Simulation summary

compound, system, functional, remark, van der Waals surface coverage, maximum pinhole diameter [Å], mean z_top of the molecules above the surface [Å]
wurtzite CoO(0001) with 5.7 bridging OH per nm² (a model of cobalt's native oxide), "inhibitor layer of butylphosphonic acid (bound by BuPO3H2 → PC4H10O3* + H*), 1.40 nm² cell, 0.7 molecules per nm²", r²SCAN+rVV10, some protons have moved, 0.28, 7.6, 5.0
amorphous HfO2 surface with an OH density of 6.7 nm⁻², "inhibitor layer of pyridine (bound by pyridine → pyridine*), 1.19 nm² surface unit cell, packing density 0.8 molecules/nm²", r²SCAN+rVV10, one patch of a glass that a learned potential made; this layer may not form, 0.25, 9.1, 1.8
bare TiN(100) surface, "inhibitor layer of methanesulfonic acid (bound by MeSO3H → CH3SO3* + ½ H2), 1.78 nm² surface unit cell, packing density 0.6 molecules/nm²", r²SCAN+rVV10, -, 0.12, 13.2, 4.8
amorphous SiO2 surface with an OH density of 4.1 nm⁻², "inhibitor layer of benzaldehyde (bound by benzaldehyde + H* → C7H7O*), 1.45 nm² surface unit cell, packing density 0.7 molecules/nm²", r²SCAN+rVV10, one patch of a glass that a learned potential made; the slab has a lower form; this layer may not form, 0.27, 9.3, 1.8
bare Pt(111), "inhibitor layer of butanal (bound by butanal → C4H7O* + ½ H2), 1.67 nm² cell, 0.6 molecules per nm²", r²SCAN+rVV10, -, 0.17, 10.3, 4.3
bare Cu(110) surface, "inhibitor layer of aniline (bound by aniline → C6H6N* + ½ H2), 1.08 nm² surface unit cell, packing density 0.9 molecules/nm²", r²SCAN+rVV10, -, 0.35, 7.4, 2.7
bare Mo(110) surface, "inhibitor layer of C6H6 (bound by C6H6 → C6H5* + ½ H2), 1.54 nm² surface unit cell, packing density 0.7 molecules/nm²", r²SCAN+rVV10, -, 0.22, 8.6, 2.8
bare W(110) surface, "inhibitor layer of (dimethylamino)trimethylsilane (bound by SiMe3(NMe2) → SiC5H14N* + ½ H2), 1.48 nm² surface unit cell, packing density 0.7 molecules/nm²", r²SCAN+rVV10, -, 0.29, 7.6, 5.4
amorphous Al2O3 surface with an OH density of 7.2 nm⁻², "inhibitor layer of isopropanol (bound by iPrOH + OH* → C3H7O* + H2O), 1.11 nm² surface unit cell, packing density 0.9 molecules/nm²", r²SCAN+rVV10, one patch of a glass that a learned potential made; the slab has a lower form, 0.21, 8.5, 2.2
"amorphous MoO3 surface bearing 4.1 OH groups per square nanometer, a model of the native oxide on Mo metal", "inhibitor layer of aniline (bound by aniline + OH* → C6H6N* + H2O), 1.46 nm² surface unit cell, packing density 0.7 molecules/nm²", r²SCAN+rVV10, one patch of a glass that a learned potential made; this layer may not form, 0.16, 9.5, 5.0
"Ru(0001), with a quarter layer of O in hcp hollows (2×2)", "inhibitor layer of aniline (bound by aniline → C6H6N* + ½ H2), 1.76 nm² cell, 0.6 molecules per nm²", r²SCAN+rVV10, -, 0.17, 10.2, 4.3
"Si(100)-(2×1), with one Cl on each dimer atom", "inhibitor layer of aniline (bound by aniline + Cl* → C6H6N* + HCl), 1.18 nm² cell, 0.8 molecules per nm²", r²SCAN+rVV10, this layer may not form, 0.20, 9.6, 4.5
(2×1)-reconstructed Si0.5Ge0.5(100) with each dimer atom capped by one H, "inhibitor layer of (dimethylamino)trimethylsilane (bound by SiMe3(NMe2) + H* → SiC3H9* + C2H7N), 1.22 nm² surface unit cell, packing density 0.8 molecules/nm²", r²SCAN+rVV10, this layer may not form, 0.26, 8.6, 4.6